First-principles data

With TASK, we obtain for missing O atom near the interface of amorphous SiO2 with amorphous InGaZnO4, atomistic model 2 (distance to interface 2 = 3.4 Å, in a-InGaZnO4, nearest neighbors 1 × Ga, 1 × In, 1 × Zn) (remark: one site in one model; includes a wider rearrangement of the stack; a lower structure may be missing; the same calculation in HSE06 missed its lab check) a defect level (+2/0) above EV of a-InGaZnO4 of 1.36 eV.
Calculations on oxygen vacancy near the a-Al2O3/a-InGaZnO4 interface (distance to interface 2 = 6.6 Å, in a-InGaZnO4, nearest neighbors 2 × Ga, 1 × In, 1 × Zn) with r²SCAN (remark: one site in one model; one charge is only metastable; the glass itself may hold the carrier; includes a wider rearrangement of the stack; not converged with the cell's size; a lower structure may be missing; the same calculation in HSE06 missed its lab check) yield a defect level (+2/+1) above EV of a-InGaZnO4 of 1.97 eV and a defect level (+2/0) above EV of a-InGaZnO4 of 1.68 eV.
Calculations on interstitial H near the interface of amorphous HfO2 on amorphous InGaZnO4 (1.0 Å into the amorphous InGaZnO4 from interface 2, bonded to 1 O at charge +1, bonded to 1 Hf + 2 Zn at charge -1) with HSE06 (remark: one site in one model; one charge is only metastable; this method missed its lab check) yield a defect level (+1/-1) above EV of a-InGaZnO4 of 4.08 eV, a separation between the amorphous InGaZnO4 conduction-band edge and the +1/-1 trap level, EC − Et of -1.46 eV, a defect level (+1/-1) above EV of a-HfO2 of 3.55 eV and a separation between the amorphous HfO2 conduction-band edge and the +1/-1 trap level, EC − Et of 2.01 eV.